| crystal | space group | case | theory | result |
|---|---|---|---|---|
| Pb$_2$ZrTiO$_6$ | I4mm, No. 107 | ε$_{biax}$ = -1.6% in the (001) plane | PBEsol | calculated bandgap 2.2 eV |
| LiMgSb | P4/nmm, No. 129 | - | PET-OMat-S (machine-learned potential) | average volume per atom 22 A^3/atom |
| Sc4GaN5 | I4/mmm | on the lattice of Sc4InN5 | PBE | calculated bandgap 0.2 eV |
| BiSbTe$_3$ | - | 2D slab, in-plane strain: +1.5%, biaxial | rSCAN | ionization potential (IP) 5.4 eV |